compound  symmetry  case  functional  result
ZnBa2P2  Ibam  -  GGA-PBEsol  heat of formation -0.94 eV per atom
Ga3Nb  I4/mmm  uniaxial strain ε = +1.6% along [001]  HSEsol  electronic DOS in a window of about ±0.2 eV centered on the Fermi energy 0.101 states/eV per atom; energy relative to the unstrained structure 3.427 meV/atom; uniaxial stress σ (positive in tension) 4.429 GPa
HgCaI2  R-3m  +1.5% biaxial strain parallel to (11-20)  r2SCAN0  calculated VBM–CBM gap 5.14 eV
HgCu2SiSeS2Te  Cm  -1.5% uniaxial deformation along [100], cell otherwise fixed  HSE  calculated minimum direct energy gap 1.247 eV; energy relative to the unstrained structure 1.981 meV/atom; uniaxial stress σ (positive in tension) -1.891 GPa